Calculated properties

Formula  Case  Method  Remark  Calculated change in the gap between the host-like VBM and CBM on doping [eV]
β-Ga2O3 (space group C2/m) doped with 1.6×10²¹ cm⁻³ V (4.17% substitution on the Ga sublattice)  periodic array of neutral dopants, site beside 6 O, at the undoped r2SCAN lattice, site symmetry m, no spin-orbit coupling  LAK on r²SCAN geometries  not checked against measurements; other states lie between the host-like edges  0.127